Q: What does DFT-LDA give for cubic ordered BeSe0.75S0.25 (P-43m) (-3% biaxial strain in the (111) plane) (remark: doubtful; without LO-TO splitting)?
A: The top optical phonon is 698 cm⁻¹.